{"formula": "HfMoSe4", "sg": "Cm", "xc": "r2SCAN+D3(BJ)", "calculated band gap [eV]": 0.00}
{"formula": "Ag2AuSn2", "sg": "Pmma", "xc": "DFT (LDA)", "calculated band gap [eV]": 0.00}
{"formula": "Al15La3O37Zr5", "sg": "Cc", "case": "constrained to the La3Al15Ti5O37 lattice", "xc": "DFT-HSE06", "remark": "doubtful: the cells may differ in a second way, such as a distortion that only some of them made, so their differences needn't come from the stated change", "calculated band gap [eV]": 5.41}
{"formula": "Bi3Li4SbSr4", "sg": "I4mm", "case": "+1.5% uniaxial strain parallel to [100]", "xc": "evGW0@r2SCAN", "calculated band gap [eV]": 1.40}
{"formula": "C2H8INOGe", "sg": "P-1", "case": "at p = 4.5 GPa", "xc": "rVV10", "calculated band gap [eV]": 2.55}
{"formula": "In4LiMgSr6", "sg": "C2/m", "case": "under uniaxial strain of -1.5% in the [100] direction, other dimensions fixed", "xc": "DFT-HSE06", "calculated band gap [eV]": 0.00}
{"formula": "alpha-SSn", "case": "biaxially strained by -1.6% in the (001) plane", "xc": "DFT-HSE06", "calculated band gap [eV]": 1.36, "experiment": "unstrained SSn (Pnma): band gap = 1.1 eV"}
{"formula": "C3NSi2Ti8", "sg": "Cm", "xc": "HSEsol", "calculated band gap [eV]": 0.00}
{"formula": "Cl6In2KY", "sg": "R3", "case": "R3-ordered, unlike-pair fraction 100%", "xc": "DFT-PBEsol", "calculated band gap [eV]": 3.55}
{"formula": "In3Ga2N4As", "sg": "I-4m2", "xc": "HSEsol", "calculated band gap [eV]": 0.00}
{"formula": "CdPb2S2Se", "sg": "Imm2", "case": "shear strain of +2.25% between the [001] and [100] directions", "xc": "GW (G0W0 from HSE06)", "calculated band gap [eV]": 1.29}
{"formula": "B2MoV", "sg": "Pm", "xc": "DFT-r2SCAN", "calculated band gap [eV]": 0.00}
{"formula": "C2CuN3", "sg": "Cmcm", "xc": "HSE06+D3(BJ)", "calculated band gap [eV]": 3.44}
{"formula": "C14 TiCr2", "sg": "P63/mmc", "case": "at 6 GPa", "xc": "DFT-PBEsol", "calculated band gap [eV]": 0.00}
{"formula": "CdMg2Se4Sn", "sg": "C2/m", "case": "biaxially strained by -0.75% in the (010) plane", "xc": "DFT-HSE06", "calculated band gap [eV]": 0.82}
{"formula": "Br3CF3Si", "sg": "C2/m", "xc": "SCAN+rVV10", "calculated band gap [eV]": 5.21}
{"formula": "AlSn", "sg": "P-6m2", "case": "constrained to the InSn lattice", "xc": "DFT (LDA)", "calculated band gap [eV]": 0.00}
{"formula": "Ag2InS4Sc", "sg": "P222_1", "xc": "sX-LDA", "calculated band gap [eV]": 2.20}
{"formula": "Br3Se", "sg": "Cm", "case": "constrained to the TeBr3 lattice", "xc": "HSE06+D3", "calculated band gap [eV]": 2.29}
{"formula": "GdCr2Ge2", "sg": "I4/mmm", "xc": "DFT-HSE06", "calculated band gap [eV]": 0.00}
{"formula": "CO2", "sg": "Fm-3m", "xc": "DFT-r2SCAN", "calculated band gap [eV]": 0.00}
{"formula": "Co3Ni2PdPt2", "sg": "Pmmm", "xc": "MS1", "calculated band gap [eV]": 0.00}
{"formula": "Tl2PbF2I4", "sg": "I4/mmm", "xc": "DFT-HSE06", "remark": "doubtful: two programs disagree under PBEsol", "calculated band gap [eV]": 1.19}
{"formula": "UNi2Ge2", "sg": "I4/mmm", "case": "+3% biaxial strain in the (100) plane", "xc": "DFT-HSE06", "calculated band gap [eV]": 0.00, "experiment": "unstrained UNi2Ge2 (ThCr2Si2 type, I4/mmm): band gap = 0 eV (a metal, no gap)"}